DFT results

Q: What does r²SCAN, without spin-orbit coupling, over all directions give for Ca4ZnO5 in C2/m?
A: The CBM effective mass is 0.46 m_0.

Task: estimate the HSE06 result for In2TeSe in Pm.
Answer: theoretical min. direct gap 1.13 eV and theoretical band-gap energy (incl. SOC) 1.05 eV